hexagonal SrP (10-10)/tetragonal Ba2SnO4 (001) | r2SCAN+rVV10 with HSE06 band edges | valence band step from the substrate to the film 2.86 eV | conduction band step from the substrate to the film -0.424 eV
hexagonal MoP (10-11)/cubic LuNiSb (110) | r2SCAN+rVV10 (remark: this method failed a lab check: work of separation) | W_sep 2.67 J/m²
interface of PbTiO3 with SrxPb1−xTiO3 (x = 0.5), pseudomorphic on SrTiO3(001) | a dielectric-dependent hybrid + SOC | valence band step from the second layer to the first layer 0.0519 eV | theoretical energy gap of the first layer 2.41 eV | theoretical energy gap of the second layer 2.54 eV
monolayer LaOI stacked on monolayer CdI2 | r2SCAN+rVV10 | E_bind 9.27 meV/Å^2 | van der Waals gap 3.86 Å | interfacial dipole shift -0.00676 eV
monolayer Ca(OH)2 stacked on monolayer MoxW1−xS2 (x = 0.75) | r2SCAN+rVV10 | E_bind 13.8 meV/Å^2 | van der Waals gap 2.37 Å | interfacial dipole shift -0.166 eV
a-B0.7Y0.3O1.5/4H-SiC insulator-semiconductor interface | dielectric-dependent PBE0 (remark: a learned potential made the glass) | theoretical band gap of the dielectric 8.10 eV
orthorhombic Si2CN4 (100) with a cubic Sc3InN (100) overlayer | r2SCAN+rVV10 with HSE06 band edges (remark: this method failed a lab check: a barrier's change between two metals on one substrate) | Schottky barrier Φn 2.46 eV | Schottky barrier Φp 3.31 eV
hexagonal CaIn2P2 (space group No. 194) | r2SCAN+rVV10 | volumetric mass density 4.49 g/cm³ | energy relative to the most stable decomposition products -68 meV per atom | cohesive energy per atom 3.69 eV/atom